Simulation summary

TaN (space group Fm-3m), random distribution of H on the N sublattice, concentration 24% on the nitrogen sublattice, 12.0 per 100 sites overall; PBEsol (remark: the perfect host distorts too); typical nearest-neighbor distance d(H–H): 2.98 angstrom; typical dNN(H→N): 3.03 angstrom; typical dNN(H→Ta): 2.04 angstrom; typical nearest-neighbor distance d(N–N): 2.95 angstrom; typical dNN(N→Ta): 2.16 angstrom; typical nearest-neighbor distance d(Ta–Ta): 2.91 angstrom
MoSi2 (space group I4/mmm), randomly distributed H interstitials, N_defects/N_sites = 12.2/100; PBEsol; typical nearest-neighbor distance d(H–H): 2.87 angstrom; typical dNN(H→Mo): 1.85 angstrom; typical dNN(H→Si): 1.80 angstrom; typical nearest-neighbor distance d(Mo–Mo): 3.21 angstrom; typical dNN(Mo→Si): 2.56 angstrom; typical nearest-neighbor distance d(Si–Si): 2.55 angstrom
W2N (space group I41/amd), randomly placed H atoms on N sites, 6.2 per 100 lattice sites, or 19% of the N sites; PBEsol; typical nearest-neighbor distance d(H–H): 3.93 angstrom; typical dNN(H→N): 2.91 angstrom; typical dNN(H→W): 1.99 angstrom; typical nearest-neighbor distance d(N–N): 2.83 angstrom; typical dNN(N→W): 2.10 angstrom; typical nearest-neighbor distance d(W–W): 2.73 angstrom
NiAl (space group Pm-3m), randomly placed interstitial H atoms, 6.1 per 100 lattice sites; PBEsol; typical nearest-neighbor distance d(H–H): 3.72 angstrom; typical dNN(H→Al): 2.05 angstrom; typical dNN(H→Ni): 1.58 angstrom; typical nearest-neighbor distance d(Al–Al): 2.83 angstrom; typical dNN(Al→Ni): 2.44 angstrom; typical nearest-neighbor distance d(Ni–Ni): 2.84 angstrom
RuAl (space group Pm-3m), randomly distributed H interstitials, N_defects/N_sites = 6.1/100; PBEsol; typical nearest-neighbor distance d(H–H): 3.69 angstrom; typical dNN(H→Al): 1.85 angstrom; typical dNN(H→Ru): 1.67 angstrom; typical nearest-neighbor distance d(Al–Al): 2.94 angstrom; typical dNN(Al→Ru): 2.57 angstrom; typical nearest-neighbor distance d(Ru–Ru): 2.96 angstrom
Mo2N (space group I4_1/amd), random distribution of H on the N sublattice, concentration 9% on the nitrogen sublattice, 3.1 per 100 sites overall; PBEsol (remark: the perfect host distorts too; even the perfect host changes shape in PBEsol, so it may not keep this structure); typical nearest-neighbor distance d(H–H): 4.73 angstrom; typical dNN(H→N): 2.91 angstrom; typical dNN(H→Mo): 1.96 angstrom; typical nearest-neighbor distance d(N–N): 2.82 angstrom; typical dNN(N→Mo): 2.09 angstrom; typical nearest-neighbor distance d(Mo–Mo): 2.74 angstrom